barium iron arsenide (Ba2FeAs2) (space group Ibam, orthorhombic) | DFT-HSE06 | theoretical band gap: 0.42 eV